BaPdBi2O6 (R3); DFT-PBEsol (remark: doubtful); ε_∞ (isotropic average): 8.448; static refractive index n(0) averaged over directions: 2.907
BiLi₂SbSe₄ (No. 10), on the lattice of Li2BiSbS4; DFT (r2SCAN) (remark: doubtful); ε_∞ (isotropic average): 12.62; static refractive index n(0) averaged over directions: 3.553
K2NiF4-type Ca₂SiO₄ (No. 139), +1.6% uniaxial strain along [110]; PBEsol+D3(BJ); ε_∞ (isotropic average): 3.796; static refractive index n(0) averaged over directions: 1.948; vs lab value: unstrained Ca2SiO4 (larnite): refractive index 1.715 (at 589 nm, single tabulated value)
Cd₃MgS₃Se (No. 6); r2SCAN+D3(BJ)-ATM; ε_∞ (isotropic average): 5.135; static refractive index n(0) averaged over directions: 2.266
CuRbCs₄O₂Te (No. 123); r2SCAN+D4 (remark: doubtful); ε_∞ (isotropic average): 3.432; static refractive index n(0) averaged over directions: 1.853
ZnMgSe₂ (No. 8); DFT (r2SCAN); ε_∞ (isotropic average): 5.198; static refractive index n(0) averaged over directions: 2.280
KRbCs₂H₄ (No. 123); DFT-PBEsol; ε_∞ (isotropic average): 3.108; static refractive index n(0) averaged over directions: 1.763; birefringence (n_e − n_o): -0.013
Cs₂H₂SeS (No. 6); DFT (r2SCAN); ε_∞ (isotropic average): 2.765; static refractive index n(0) averaged over directions: 1.663
BiCsSeS (No. 8); r2SCAN+D4; ε_∞ (isotropic average): 7.469; static refractive index n(0) averaged over directions: 2.733
Na3VS2Se2 (Cmm2); r2SCAN+D3(BJ)-ATM; ε_∞ (isotropic average): 2.477; static refractive index n(0) averaged over directions: 1.574
Tl₂KRbBr₃Cl (No. 6); DFT-PBEsol; ε_∞ (isotropic average): 3.478; static refractive index n(0) averaged over directions: 1.865
Zn6S3Se2Te (P-4m2); DFT-PBEsol (remark: doubtful); ε_∞ (isotropic average): 7.112; average κ_L at room temperature: 12.23 W/(m·K); lattice thermal conductivity perpendicular to the c axis at room temperature: 13.47 W/(m·K); lattice thermal conductivity κ_L along c at room temperature: 9.751 W/(m·K); average κ_L at room temperature (isotopically pure): 12.71 W/(m·K); static refractive index n(0) averaged over directions: 2.667
NaH₃N₃C₃O₃Cl (No. 160), -1.5% biaxial strain in the (0001) plane; HLE16; ε_∞ (isotropic average): 2.100; static refractive index n(0) averaged over directions: 1.449; birefringence (n_e − n_o): -0.242
Zr₃HfO₈ (No. 1); DFT (r2SCAN); ε_∞ (isotropic average): 4.777; static refractive index n(0) averaged over directions: 2.186
HfAg₂BaSe₂S₂ (No. 5); DFT (r2SCAN); ε_∞ (isotropic average): 6.188; static refractive index n(0) averaged over directions: 2.488
K2NaRhH6 (P-3m1); BLYP; ε_∞ (isotropic average): 2.647; static refractive index n(0) averaged over directions: 1.627; birefringence (n_e − n_o): -0.026